DFT results

Compound & Case & Theory & Remark & Result \\
\hline
wet-etch step in which H$_{2}$SO$_{4}$ in water breaks the Al-N bond of the AlN cluster model Al(OH)$_{2}$(H$_{2}$O)-NHAl(OH)$_{2}$(H$_{2}$O) & pathway with the new ligand coordinating to the metal first, 3 additional explicit waters, preformed etchant complex at 1 mol/L & ωB97M-V/SMD//B3LYP-D4 & this method missed its lab check; the change with temperature is unreliable; the metal has fewer neighbors than in many solids, so may react far more easily than its film; the metal may hold too few waters; ωB97M-V's barriers on metals are below measured ones; forms with a further bridge, which can be much lower, were left out & Gibbs energy barrier at 80 °C (largest rise from the reactants or any minimum reached first) 89.4 kJ/mol; log10 of the Eyring rate per bond in s⁻¹ (80 °C, 1 mol/L of preassociated etchant) -0.4; Gibbs energy barrier at 160 °C (largest rise from the reactants or any minimum reached first) 87.9 kJ/mol; log10 of the Eyring rate per bond in s⁻¹ (160 °C, 1 mol/L of preassociated etchant) 2.4 \\
aqueous cleavage of the Si-O bond of Si(OSi(OH)3)(OH)2-OSi(OH)3 (a cluster model of SiO2) by H3PO4 & 3 additional explicit H₂O, etchant at 1 mol L⁻¹, associative reaction path & ωB97M-V/SMD//B3LYP-D4 & this method missed its lab check; the change with temperature is unreliable & Gibbs energy barrier at 80 °C (largest rise from the reactants or any minimum reached first) 76.4 kJ/mol; log10 of the Eyring rate per bond in s⁻¹ (80 °C, 1 mol/L of etchant) 1.6; Gibbs energy barrier at 160 °C (largest rise from the reactants or any minimum reached first) 95.5 kJ/mol; log10 of the Eyring rate per bond in s⁻¹ (160 °C, 1 mol/L of etchant) 1.4 \\
Si–Si oxidation by ClO⁻(aq) in silicon modeled as the Si(OH)$_{3}$-SiH$_{3}$ cluster & +3 explicit H2O, 1 M etchant, 1-step oxidation & ωB97M-V/SMD//B3LYP-D4 & this method missed its lab check; the change with temperature is unreliable & Gibbs energy barrier at 80 °C (largest rise from the reactants or any minimum reached first) 45.6 kJ/mol; log10 of the Eyring rate per bond in s⁻¹ (80 °C, 1 mol/L of etchant) 6.1 \\
the aqueous cleavage of the Ge-O bond of GeF3-OSiH3 (a cluster model of SiGe's oxide) by OH⁻ & 3 further explicit waters, etchant at 1 mol/L, associative path & ωB97M-V/SMD//B3LYP-D4 & this method missed its lab check; the change with temperature is unreliable; rough, as its top isn't a saddle & Gibbs energy barrier at 80 °C (largest rise from the reactants or any minimum reached first) 48.4 kJ/mol; log10 of the Eyring rate per bond in s⁻¹ (80 °C, 1 mol/L of etchant) 5.7 \\
Ge(GeH$_{3}$)$_{3}$–OH + HF reaction in water (Ge–O cleavage, cluster model of Ge) & 3 additional explicit water molecules, 1 M etchant, direct pathway without adduct formation & ωB97M-V/SMD//B3LYP-D4 & this method missed its lab check; the change with temperature is unreliable & Gibbs energy barrier at 80 °C (largest rise from the reactants or any minimum reached first) 85.7 kJ/mol; log10 of the Eyring rate per bond in s⁻¹ (80 °C, 1 mol/L of etchant) 0.2 \\
hydrolytic cleavage of the Si–O bond in aqueous Si(OCH$_{2}$CH$_{3}$)$_{3}$-OCH$_{2}$CH$_{3}$ & 3 additional explicit water molecules, pure water, associative mechanism & ωB97M-V/SMD//B3LYP-D4 & this method missed its lab check; the change with temperature is unreliable & Gibbs energy barrier at 80 °C (largest rise from the reactants or any minimum reached first) 112.5 kJ/mol; log10 of the Eyring rate per bond in s⁻¹ (80 °C, in pure water) -3.8; Gibbs energy barrier at 160 °C (largest rise from the reactants or any minimum reached first) 128.9 kJ/mol; log10 of the Eyring rate per bond in s⁻¹ (160 °C, in pure water) -2.6 \\
Si-O bond-breaking step in wet etching of low-k SiCOH (modeled by the Si(CH$_{3}$)(OH)$_{2}$-OSiH$_{3}$ cluster) by aqueous NH$_{2}$O⁻ & 3 additional explicit H₂O, etchant at 1 mol L⁻¹, associative reaction path & ωB97M-V/SMD//B3LYP-D4 & this method missed its lab check; the change with temperature is unreliable & Gibbs energy barrier at 80 °C (largest rise from the reactants or any minimum reached first) 57.4 kJ/mol; log10 of the Eyring rate per bond in s⁻¹ (80 °C, 1 mol/L of etchant) 4.4 \\
NH$_{4}$⁺-assisted In–O cleavage by aqueous HF$_{2}$⁻ in the In(OH)$_{2}$(H$_{2}$O)-OIn(OH)$_{2}$(H$_{2}$O) model of In$_{2}$O$_{3}$ & pathway with the new ligand coordinating to the metal first, 3 additional explicit waters, preformed etchant complex at 1 mol/L & ωB97M-V/SMD//B3LYP-D4 & this method missed its lab check; the change with temperature is unreliable; rough, as its top isn't a saddle; the metal has fewer neighbors than in many solids, so may react far more easily than its film; the metal may hold too few waters; ωB97M-V's barriers on metals are below measured ones; forms with a further bridge, which can be much lower, were left out & Gibbs energy barrier at 80 °C (largest rise from the reactants or any minimum reached first) 47.7 kJ/mol; log10 of the Eyring rate per bond in s⁻¹ (80 °C, 1 mol/L of preassociated etchant) 5.8 \\